Computed values

With r2SCAN+rVV10, we obtain for CdI2-type PtSe₂ (remark: doubtful: it relaxed to a cell whose proportions differ from the given one's by over 8%) a heat of formation of -0.44 eV atom⁻¹.
Calculations on W₂MoSi₄Ge₂ [C2] (-1.2% isotropic strain within the (001) plane) with DFT-LDA yield an E(ε) − E(0) of 5.221 meV per atom and an average in-plane normal stress (+ tensile, − compressive) of -5.216 GPa.